DFT results

Compound	Space group	Functional	Remark	Result
ZnYLaCa	#139	BEEF-vdW	-	calculated bandgap energy 0.0 eV
Sn₂Ge₂SSe₃	#160	SCAN+rVV10	doubtful: the gap is so narrow that the bands may be inverted	electron band mass 0.31 m₀